{"formula": "amorphous HfO2 surface with an OH density of 6.7 nm⁻²", "case": "reaction GaCl3 → GaCl2* + Cl* at a full inhibitor layer of (dimethylamino)trimethylsilane (bound by SiMe3(NMe2) + H* → SiC3H9* + C2H7N; 2.5 per nm²), 1.19 nm² of surface per supercell", "xc": "r2SCAN+rVV10", "remark": "one patch of a glass that a learned potential made", "Bader charge of the reacting Hf atom at the transition state [e]": 2.70, "Bader charge of the reacting O atom at the transition state [e]": -1.29, "Bader charge of the reacting Ga atom at the transition state [e]": 1.80, "Bader charge of the reacting Cl atom at the transition state [e]": -0.73}